Sr2P4O12·6H2O [P-1, #2]; r2SCAN; E(VB) − E(VB−1) 0.01 eV
YCo2Ga2 [P4/nmm, #129]; r2SCAN; number of 4p electrons per gallium atom in filled states 2.4; mean energy of the filled gallium 4p states measured from the Fermi level -2.92 eV
La2YFeSn [P4/mmm]; r2SCAN; calculated band gap Eg 0.00 eV
Ca2AgSbO6 [P2_1/m, #11]; r2SCAN; avg. Bader charge (Ag) 1.16 e; avg. Bader charge (Ca) 1.61 e; avg. Bader charge (Sb) 3.03 e; avg. Bader charge (O) -1.24 e
arsenopyrite-type RuAsS; r2SCAN; unsigned quadrupole coupling constant (QCC) of As 201 MHz; highest nuclear quadrupole resonance frequency of arsenic 101 MHz; EFG Vzz (S) -5.09 ×10²¹ V/m²; S-site field-gradient asymmetry parameter 0.39; unsigned quadrupole coupling constant (QCC) of S 8.55 MHz; highest nuclear quadrupole resonance frequency of sulfur 4.38 MHz
BaDyFe2O5 [Pmma, #51]; r2SCAN+U; C11 245 GPa; C12 163 GPa; C13 70.1 GPa; C22 266 GPa; C23 72.6 GPa; C33 201 GPa
SrReCl6 [R-3, #148]; r2SCAN+rVV10; number of 5d electrons per rhenium atom in filled states 4.9; occupied Re 5d band center relative to the valence band maximum -3.09 eV; number of 3p electrons per chlorine atom in filled states 5.5; occupied Cl 3p band center relative to the valence band maximum -2.84 eV
KVBr2F4 [C2/m, #12]; r2SCAN+rVV10; effective mass of electrons 6.00 m0